DFT results

* HfTi<sub>3</sub>Fe<sub>4</sub>Sb<sub>4</sub> (space group I-42m, No. 121): DFT (r2SCAN) formation energy -0.35 eV per atom
* Fm-3m Pt(100) on P63/mmc Ti2InN(10-10), fit 3: r2SCAN+rVV10 work of separation 3.26 J/m², shortest distance across 2.48 Å, contact potential 1.88 eV
* NaI(100) deposited on monoclinic Al<sub>2</sub>O<sub>3</sub>(100): r2SCAN+rVV10 work of separation 0.238 J/m², shortest distance across 2.95 Å, interface dipole 0.268 eV
* SrS(100)/As<sub>2</sub>Se<sub>3</sub>(010): r2SCAN+rVV10 with HSE06 band edges valence offset (film less substrate) 0.199 eV, conduction offset (film less substrate) 1.65 eV
* Zr<sub>6</sub>Hg<sub>2</sub>O (space group Fm-3m, No. 225): DFT (r2SCAN) formation energy -0.73 eV per atom
* TaV<sub>2</sub>Al (space group Fm-3m, No. 225): DFT (r2SCAN) density 8.32 g/cm³, energy above competing phases -52 meV/atom, cohesive energy 5.54 eV/atom
* YNi<sub>2</sub>Si<sub>2</sub> (space group P4/nmm, No. 129): DFT (r2SCAN) bulk modulus 148 GPa
* NaBr(100) deposited on CdSiAs<sub>2</sub>(110), coincidence cell 2: r2SCAN+rVV10 work of separation 0.256 J/m², shortest distance across 2.50 Å, interface dipole -0.748 eV
* Rh(001)/Sr-terminated SrHfO<sub>3</sub>(101) stack: r2SCAN+rVV10 spacing 2.29 Å
* I4/mmm KrF2(112) on I4/mmm SnF4(001): r2SCAN+rVV10 with HSE06 band edges valence offset (film less substrate) 1.59 eV, conduction offset (film less substrate) 0.692 eV
* Fe(110) deposited on ScF<sub>3</sub>(110): r2SCAN+rVV10 (remark: this method failed a lab check: work of separation) work of separation 0.819 J/m²
* SnS<sub>2</sub>(0001)/NaInS<sub>2</sub>(10-11): r2SCAN+rVV10 with HSE06 band edges valence offset (film less substrate) -1.24 eV, conduction offset (film less substrate) -1.76 eV
* Pbcn W2C(010) on F-43m BAs(110): r2SCAN+rVV10 with HSE06 band edges (remark: this method failed a lab check: a barrier's change between two metals on one substrate) electron barrier 1.61 eV, hole barrier 0.145 eV
* I41/amd TiO2(101) on Pmc21 ScAlN2(100) [wurtzite (11-20)]: r2SCAN+rVV10 work of separation 1.64 J/m², shortest distance across 1.83 Å, interface dipole 2.01 eV
* KCl(100) deposited on CoF<sub>2</sub>(110): r2SCAN+rVV10 work of separation 0.403 J/m², shortest distance across 2.83 Å, interface dipole -0.608 eV
* FeS<sub>2</sub>(100)/BaTe(100): r2SCAN+rVV10 with HSE06 band edges valence offset (film less substrate) -1.16 eV, conduction offset (film less substrate) -0.963 eV